Calculations on Cu1 Ir1 Mg2 N2 (Pmmm) with MACE-MPA-0 (machine-learned potential) yield an atomic volume of 13 Å^3/atom. With LDA, we obtain for IrPt5Ni3 (P31m) (remark: doubtful: it includes the strain energy of another functional's geometry) an E_form of 0.0 eV atom⁻¹.